Simulation summary

clean TiN(100) surface, reaction CCTBA → Co2(CO)6* + C6H10* (CCTBA = dicobalt hexacarbonyl tert-butylacetylene) at a full inhibitor layer of butanethiol (bound by BuSH → C4H9S* + ½ H2; 5.6 per nm²), 1.78 nm² cell; rev-vdW-DF2//r2SCAN+rVV10 (remark: not checked against measurements; a structure isn't fully relaxed; a surface atom is drawn up, over an unknown barrier; from a constrained structure, not a true saddle; its electronic state is in doubt; the reference layer relaxed to a lower form); energy of the transition state with respect to the separated reactants 6.46 eV; E_a from the adsorbed state 6.97 eV
hydroxylated monoclinic ZrO2(-111) with 4.5 bridging OH nm⁻², reaction Zr(NMe2)4 → Zr(NMe2)4* (between the inhibitors; Zr(NMe2)4 = tetrakis(dimethylamido)zirconium) at a full inhibitor layer of butanethiol (bound by BuSH + OH* → C4H9S* + H2O; 3.0 per nm²), less one molecule per cell,, 1.33 nm² cell; r2SCAN+rVV10 (remark: not checked against measurements; a lower path may exist; the top may be a constrained point on the way into the layer); energy of the transition state with respect to the separated reactants -0.85 eV; E_a from the adsorbed state 0.74 eV